Calculated properties

HSE06 hybrid DFT predicts that the (11-20) Al<sub>2</sub>NP surface in P3m1, trigonal (7.0 Å thick) has a calculated band gap of 2.4 eV.
GGA-PBEsol gives the (010) ordered WGe<sub>0.5</sub>Si<sub>1.5</sub> surface in Cmmm, orthorhombic (7.9 Å thick) a mean distance to the nearest neighbour of 2.544 Å, a distance between the film's outermost nuclei of 7.115 Å and a shortest distance between two atoms of 2.459 Å.
RPBE gives a neutral silicon-site vacancy in ordered Ge<sub>1.5</sub>Si<sub>1.5</sub>N<sub>4</sub> in P-6, hexagonal (vs. pure elements, 28 atoms/cell) (remark: doubtful: it includes the strain energy of another functional's geometry) a defect formation energy of 10.6 eV.
GGA-PBEsol predicts that Ga4P3As in Amm2 has an energy of formation of -0.4 eV/atom.
DFT-LDA gives the (100) TiAg surface in P4/nmm, tetragonal (4.3 Å thick) a density of states within about 0.2 eV of the Fermi level of 1.347 states/eV per atom.
In experiments on NiSi2 (Fm-3m), the work function is 5.03 eV. GGA-PBE gives the (111) CaF2-type NiSi<sub>2</sub> surface (9.4 Å thick) a work function of 4.5 eV.
RPBE gives Zr<sub>3</sub>WMo<sub>2</sub>N<sub>6</sub> in R3, rhombohedral a density of states within about 0.4 eV of the Fermi level of 0.262 states/eV per atom.
HSE06@PBE predicts that MoSSe in P6<sub>3</sub>mc, hexagonal has a calculated smallest direct gap of 2.213 eV.
optB88-vdW predicts that hcp Pb in P6<sub>3</sub>/mmc, hexagonal has a density of states within about 0.2 eV of the Fermi level of 0.600 states/eV per atom and a mean Fermi velocity of 9.768 10⁵ m/s.
PET-OMat-S (machine-learned potential) gives the (100) NbMoAs<sub>2</sub> surface in Imm2, orthorhombic (5.0 Å thick) a surface energy of 1.4 J/m2.
r2SCAN+rVV10 predicts that the (100) BiVO<sub>4</sub> surface in P4/nbm, tetragonal (8.4 Å thick) has an electron affinity of 5.6 eV.
In experiments on Al (Fm-3m), the mean surface energy is 1.14 J/m² (in ultra high vacuum or helium). PET-MAD-S 1.6 (machine-learned potential) predicts that the (111) Al surface (14.0 Å thick) has a surface energy of 1.0 J/m2.
DFT-LDA predicts that a 2D sheet of As<sub>2</sub>Se<sub>3</sub> in P2<sub>1</sub>/c, monoclinic (1 ML) has a hole mass (harmonic mean over directions) of 0.406 m_e.
RPBE predicts that the (110) ordered Hf<sub>0.5</sub>Ti<sub>0.5</sub>Si<sub>2</sub> surface in F222, orthorhombic (4.3 Å thick) has a density of states within about 0.2 eV of the Fermi level of 0.450 states/eV per atom.
DFT-LDA gives the (001) surface of PtGa in P213 (9.9 Å film) (remark: doubtful: it includes the strain energy of another functional's geometry) a surface energy of 1.4 J/m2.
EAM (force field) predicts that Mg4CoNi in C222 (remark: doubtful: it relaxed to a cell whose proportions differ from the given one's by over 8%) has a shear modulus (Hill average) of 16.06 GPa, a Young's modulus (Hill average) of 44.37 GPa, a highest zone-centre vibration of the computed cell of 319.7 cm⁻¹ and an energy of mixing from Mg2Ni and Mg2Co in the P6222 structure of 0.290 meV/atom.